According to r2SCAN ΔSCF on r2SCAN+rVV10 geometries, a Hf atom (in H6HfN3; bonded to 3 N, and to 3 N of the surface) of the adsorbed product of the step N-HfCl(NH2)2* + NH3 → N-Hf(NH2)3* + HCl (earlier: HfCl4 binds at N-H and loses Cl as HCl, then NH3 replaces the grafted group's Cl with NH2, releasing HCl (twice)) on (0001) face of beta-Si3N4 bearing 6.0 NH2 and 6.0 NH species per square nanometre (coverage 0.67 per nm²) (remark: its lab check passed, but had no case like this; its calibration, in a metal, may not carry over; the product may have lower forms; less sure for a transition metal in a compound) has a binding energy Eb of the hafnium 4f7/2 level with respect to the vacuum level of the surface without adsorbates (calibrated to one measured line) of 19.20 eV.

At the CCSD(T)//ωB97X-D3(BJ) level, the gas-phase dissociative ionization e⁻ + SO2H2 → S(O)H2⁺ + O + 2 e⁻ (remark: not checked against measurements) shows a thermodynamic threshold (T = 0 K) of 14.41 eV.

According to LAK on r2SCAN geometries, an O atom (neighbours Ga at 1.81 Å (which has 3 O), Ga at 1.86 Å (4 O), In at 2.23 Å (6 O); 3.09 Å from the defect) at an O vacancy (charge +1; the missing O was bonded to 2 In and 2 Ga; nearest metals Ga at 1.9 Å, In at 2.0 Å, In at 2.6 Å, Ga at 2.7 Å and Zn at 3.0 Å) in amorphous In-Ga-Zn oxide (In:Ga:Zn = 2:3:1) (remark: a learned potential made the glass; this form is never the stable one in HSE06) has a l = 0 component of the spin population in the atom's PAW augmentation sphere of 0.006 electrons and an atomic p spin population (PAW sphere) of 0.085 electrons.

According to transition-state theory on optB88-vdW//r2SCAN+rVV10, the reaction WCl5 → WCl4* + Cl* at a full inhibitor layer of acetic acid (bound by AcOH → C2H3O2* + ½ H2; 7.4 per nm²) on bare tungsten(110) (1.48 nm² cell, gas at 10 Pa) (remark: not checked against measurements; from a constrained structure, not a true saddle; the adsorbed precursor is ionized, so this holds only at about one per cell; the final products' energy is unknown; with estimated vibrations) has a log10(r_net / s⁻¹) per site at 250 °C, competing reactions neglected of -40.6, a log10(r_net / s⁻¹) per site at 400 °C, competing reactions neglected of -31.7 and a log10(r_net / s⁻¹) per site at 550 °C, competing reactions neglected of -26.0.

At the HSE06 level, As on Zn's site in wurtzite ZnO in P63mc (charge +2, spin 1/2, about C3v symmetry, nucleus: O with 1 As at 1.79 Å and 3 Zn at 2.16 Å, 1.79 Å from the atom with the most spin) (remark: this charge is never the stable one) shows a PAW-sphere p spin population of the atom of 0.047 electrons.

According to r2SCAN+rVV10, Ce-substituted HfO2 (monoclinic, P21/c) with a Ce cation fraction of 6.25% (clamped to the polar phase's (001) plane at -2% biaxial strain, in its own lowest orientation, one quasi-random Hf30Ce2O64 cell) (remark: not checked against measurements) has a shortest lattice parameter of the pseudocubic cell of 4.945 Å, an intermediate pseudocubic lattice parameter of 5.147 Å and a longest pseudocubic axis of 5.359 Å.

According to r2SCAN with semicore states, an O atom (bonded to 1 In and 3 Zn at 1.94 to 2.09 Å) in amorphous ternary oxide containing indium and zinc in a mole ratio of 1 to 3 (defect-free, quenched sample 4) (remark: such values missed their lab check; a learned potential made the glass; the sign means little, as η is near 1) has a ¹⁷O C_Q of -1.69 MHz.

According to LAK on r2SCAN geometries, an In atom (neighbours O at 2.13, 2.13, 2.14, 2.17 and 2.22 Å; nearest metal In at 3.19 Å; 2.17 Å from the defect) at an O vacancy (charge +1; the missing O was bonded to 3 In; nearest metals In at 1.9 Å, In at 2.1 Å, In at 2.2 Å, Zn at 3.5 Å and Zn at 3.6 Å) in amorphous In-Zn oxide (In:Zn = 2:1) (remark: not checked against measurements; a learned potential made the glass; the structure isn't a minimum in HSE06; it may ionize in a larger cell; the isotropic part lacks core polarization; this form is never the stable one in HSE06) has a ¹¹⁵In Fermi contact hyperfine coupling of 225 MHz, a ¹¹⁵In HFCC (smallest-magnitude principal component) of 211 MHz, a ¹¹⁵In HFCC (intermediate-magnitude principal component) of 213 MHz and a largest-magnitude principal value of the ¹¹⁵In hyperfine tensor of 250 MHz.